Crystal, Case, Functional, Remark, Result
"hydroxylated wurtzite ZnO(0001), with 5.6 bridging OH per nm², after adsorbing 7.4 HCl per nm²", 1.08 nm² cell, r2SCAN+rVV10, "a rebuilt layer, which a real surface needn't reach; from a provisional projection; the polar slab has an unscreened field", "mean Cl-Zn ICOHP for added chlorine bonded to 2 Zn -1.64 eV; avg. Cl-Zn bond order from ICOBI, added Cl on 2 Zn 0.24"
restructured a-InGaZnO4 with OH groups after adsorption of 5.2 HCl molecules per nm², lateral cell area of 1.16 nm², r2SCAN+rVV10, "a rebuilt layer, which a real surface needn't reach; from a provisional projection; one patch of a glass that a learned potential made", "mean Cl-Zn ICOHP for added chlorine bonded to 1 Zn -1.92 eV; avg. Cl-Zn bond order from ICOBI, added Cl on 1 Zn 0.29"